Calculated properties

compound & symmetry & system & theory & shortest He-Ni distance [Å] & distance of He from the nearest ideal Si site (a vacated one) [Å] \\
\hline
trinickel silicide & Pm-3m & He bound to the Si vacancy, He at a site neighboring 12 Ni & DFT (r2SCAN) & 2.51 & 0.00 \\